Formula  Space group  Case  Theory  Remark  Result
H_i in the interfacial region of Si2N2O on Si(001)  -  0.5 Å into the Si from interface 1, bonded to 1 Si at charge +1, bonded to 1 Si at charge -1  HISS  one site in one model; includes a wider rearrangement of the stack; not converged with the cell's size; the same calculation in HSE06 missed its lab check  effective correlation energy U for defect charge q = 0 -0.55 eV
single P atom adsorbed on clean GaN(10-10)  -  -  PBEsol  the same calculation in r2SCAN+rVV10 missed its lab check on barriers  hopping barrier along the easiest diffusion direction 1.178 eV
amorphous SiO2 with 4.1 OH per nm²  -  reaction O-H* + O-AlBr2* → (O)2AlBr* + HBr (later ligand exchange; following O-H* + AlBr3 → O-AlBr2* + HBr; the grafted Al is bonded to one O and one OH of the surface), 1.45 nm² cell  transition-state theory on ωB97M-V//r2SCAN+rVV10 with a CCSD(T) cluster correction  r2SCAN+rVV10 missed its lab check on barriers; one patch of a glass that a learned potential made; the products lie above the transition state  log10 of the rate constant in s⁻¹ at 100 °C -3.6; log10 of the rate constant in s⁻¹ at 200 °C 0.0; log10 of the rate constant in s⁻¹ at 300 °C 2.4; log10 of the rate constant in s⁻¹ at 400 °C 4.0
surface-fluorinated rutile-type SnO2(110) with an areal F density of 9.3 nm⁻²  -  reaction Sn* + 4 F* + 3 CH4(g) → Sn vacancy + SnF(CH3)3(g) + 3 HF(g) at a top Sn atom (originally bonded to 5 O and 1 F), 1.29 nm² cell  ωB97M-V//r2SCAN+rVV10  r2SCAN+rVV10 missed its lab check on which materials etch; sensitive to the slab's thickness  energy of the overall reaction per atom removed 7.83 eV
monoclinic ZrO2  -  defect pair of F at the O position and Ti at the Zr position, in its lowest form at each charge  r²SCAN  the supercell may bias an open shell's anisotropy; not checked against measurements  lowest principal value of the force dipole tensor at defect charge q = 0 (positive when it dilates the crystal) -7.4 eV; middle principal value of the elastic dipole tensor Pij at q = 0 (positive = expands the crystal) -4.9 eV; largest principal value of the elastic dipole tensor in charge state 0 (positive for lattice expansion) -1.8 eV
ZrSi2  Cmcm  W impurity, rich limits set by the pure elements or spontaneous vacancies, ignoring other compounds  PBEsol on r2SCAN geometries  the same calculation in r2SCAN missed its lab check; this route is in doubt  equilibrium Ea for Zr-vacancy-assisted diffusion from the ground-state site, Zr-rich 9.47 eV; activation energy for Zr-vacancy-mediated diffusion at equilibrium under Si-rich conditions, referenced to the most stable site 5.89 eV
Zr diffusion in bulk fcc Cu  -  -  PBEsol  the same calculation in r2SCAN missed its lab check  activation enthalpy of diffusion, including any defect formation enthalpy 1.67 eV
amorphous In-Ga-Zn oxide (In:Ga:Zn = 4:2:3)  -  Ga atom (bonded to 5 O; 3.54 Å from the defect) at an O vacancy holding one H (charge -1; as H on metal; the missing O was bonded to 1 In, 1 Ga and 1 Zn; nearest metals Ga at 1.8 Å, Zn at 2.5 Å, In at 2.6 Å, Zn at 3.0 Å and In at 3.5 Å)  r²SCAN  such values missed their lab check; a learned potential made the glass; it may ionize in a larger cell; metals trap two of the electrons, and in HSE06 such forms are almost never as stable as charge +1  C_Q(⁷¹Ga) 21.7 MHz; asymmetry parameter η of the electric field gradient tensor 0.33